Calculated properties

At the r²SCAN level, neutral antisite B on the Pt sublattice (B_Pt) in CaLaPt2Ni6B2 (space group No. 191) (36-atom cell, from the pure elements) shows an energy of formation of 2.22 eV. At the SOGGA level, a neutral vacant Pd site (Va_Pd) (site 4 of 5) in MgSc3Pd12 (space group No. 123) (32-atom cell, from the pure elements) (remark: doubtful: it includes the strain energy of another functional's geometry) shows an energy of formation of 2.04 eV. According to GGA-PBEsol, a neutral S vacancy (site 2 of 2) in Pb6S2SeTe3 (space group C2) (36-atom cell, from the pure elements) has an energy of formation of 2.18 eV. According to HSE, neutral antisite As on the Ga sublattice (As_Ga) (site 4 of 4) in InGa4NAs4 (space group No. 8) (30-atom cell, from the pure elements) (remark: doubtful: it includes the strain energy of another functional's geometry) has an energy of formation of 2.56 eV. At the HSE level, the neutral Sb self-interstitial (Sb_i) in Ga3Al3As4Sb2 (space group No. 156) (48-atom cell, from the pure elements) (remark: doubtful: it includes the strain energy of another functional's geometry) shows an energy of formation of 4.71 eV. At the r²SCAN level, a neutral Y vacancy (site 1 of 2) in CaY3Si8 (space group P-4m2) (24-atom cell, from the pure elements) (remark: doubtful) shows an energy of formation of 2.75 eV. According to SevenNet-l3i5 (machine-learned potential), a neutral O vacancy (next to 1 Cu and 3 Ga) in CuGa5O8 (space group F-43m) (28-atom cell, from the pure elements) has an energy of formation of 3.89 eV. At the HSE06+D3(BJ) level, neutral antisite Se on the S sublattice (Se_S) (site 2 of 5) in TiMo3S5Se3 (space group No. 8) (24-atom cell, from the pure elements) (remark: doubtful: it includes the strain energy of another functional's geometry) shows an energy of formation of 0.34 eV. At the r²SCAN level, the neutral Au self-interstitial (Au_i) in Au6Ag5Cu (space group No. 71) (36-atom cell, from the pure elements) shows an energy of formation of 2.25 eV. According to GGA-PBEsol, neutral antisite Cu on the In sublattice (Cu_In) in Pd9CuIn2 (space group No. 123) (24-atom cell, from the pure elements) has an energy of formation of 1.70 eV. According to HSE, neutral H in an interstitial position (H_i) in ordered Hf0.5Ti0.5Si2 (space group No. 51) (48-atom cell, from the pure elements) (remark: doubtful: it includes the strain energy of another functional's geometry) has an energy of formation of 1.20 eV. At the rev-vdW-DF2 level, a neutral Se-on-Te antisite (4-fold site) in BaTeSe (space group Imm2) (36-atom cell, from the pure elements) (remark: doubtful: it includes the strain energy of another functional's geometry) shows an energy of formation of 0.07 eV. According to HSE, a neutral Al vacancy in Ga5AlP4Sb2 (space group Pmm2) (48-atom cell, from the pure elements) (remark: doubtful: it includes the strain energy of another functional's geometry) has an energy of formation of 5.29 eV. According to GGA-PBEsol, a neutral Cu-on-Ge antisite in CaYCu2Ge2 (space group P-3m1) (24-atom cell, from the pure elements) (remark: doubtful) has an energy of formation of 1.50 eV. According to GGA-PBEsol, a neutral vacant Ga site (Va_Ga) (site 4 of 5) in Ga5N2P3 (space group No. 8) (30-atom cell, from the pure elements) has an energy of formation of 3.83 eV. According to PET-OMat-S (machine-learned potential), neutral antisite Al on the Pt sublattice (Al_Pt) (4-fold site) in La2Pt3Al4Sn (space group No. 115) (30-atom cell, from the pure elements) has an energy of formation of 1.40 eV. At the r2SCAN+D3(BJ) level, a neutral vacant Te site (Va_Te) in Mg2Al2Se3Te2 (space group No. 164) (63-atom cell, from the pure elements) shows an energy of formation of 3.24 eV. At the HSE level, neutral B in an interstitial position (B_i) in Rh7Ga (space group No. 225) (32-atom cell, Ga-rich) (remark: doubtful: it includes the strain energy of another functional's geometry) shows an energy of formation of -0.10 eV. According to r2SCAN+D3(BJ)-ATM, a neutral Cu interstitial in K2CdSn (space group Cmcm) (32-atom cell, from the pure elements) (remark: doubtful: it includes the strain energy of another functional's geometry) has an energy of formation of 1.38 eV. According to r²SCAN, a neutral vacant Pb site (Va_Pb) (site 2 of 2) in Pb2HfTiO6 (space group No. 8) (30-atom cell, from the pure elements) has an energy of formation of 5.14 eV. According to AM05, a neutral vacant B site (Va_B) in BaPd4B (space group No. 62) (24-atom cell, from the pure elements) (remark: doubtful: it includes the strain energy of another functional's geometry) has an energy of formation of 1.75 eV. According to HSE, a neutral vacant Sc site (Va_Sc) in ScRu2P2 (space group No. 139) (25-atom cell, from the pure elements) (remark: doubtful: it includes the strain energy of another functional's geometry) has an energy of formation of 3.46 eV. According to GGA-PBEsol, a neutral vacant Ag site (Va_Ag) (site 1 of 3) in Sc6IrAg5 (space group No. 12) (36-atom cell, from the pure elements) has an energy of formation of 1.11 eV. According to vdW-DF-C09, neutral antisite Rh on the W sublattice (Rh_W) (site 2 of 2) in WIr2Rh (space group No. 38) (32-atom cell, from the pure elements) (remark: doubtful: it includes the strain energy of another functional's geometry) has an energy of formation of 1.68 eV. According to MACE-MPA-0 (machine-learned potential), the neutral Sn self-interstitial (Sn_i) in MgZr6Sn (space group No. 187) (24-atom cell, from the pure elements) has an energy of formation of 1.58 eV. At the GGA-PBEsol level, neutral antisite Mg on the Sn sublattice (Mg_Sn) (site 1 of 2) in MgSn2HgSe4 (space group No. 10) (32-atom cell, from the pure elements) shows an energy of formation of -1.55 eV. According to SG4, a neutral Li interstitial in Ga4NAs3 (space group Amm2) (32-atom cell, from the pure elements) (remark: doubtful: it includes the strain energy of another functional's geometry) has an energy of formation of -1.25 eV. At the SevenNet-0 (machine-learned potential) level, a neutral vacant Ta site (Va_Ta) in Ba3SrTa2O9 (space group No. 176) (30-atom cell, from the pure elements) (remark: doubtful: the cell, or its vacuum, may be too small for this result) shows an energy of formation of 15.59 eV. At the r²SCAN level, a neutral vacant As site (Va_As) (4-fold site) in RbBe4As3 (space group No. 123) (32-atom cell, from the pure elements) shows an energy of formation of 3.92 eV. At the GGA-PBEsol level, neutral F in an interstitial position (F_i) in ordered K0.4Li0.6Br (space group No. 12) (30-atom cell, from the pure elements) shows an energy of formation of -1.48 eV. According to HSE06+D3(BJ), a neutral Se vacancy (site 3 of 7) in Hf4SSe7 (space group Pm) (24-atom cell, from the pure elements) (remark: doubtful: it includes the strain energy of another functional's geometry) has an energy of formation of 4.65 eV. At the GGA-PBEsol level, a neutral Bi-on-Te antisite in In5Bi2Te (space group Fmm2) (32-atom cell, from the pure elements) shows an energy of formation of 0.48 eV.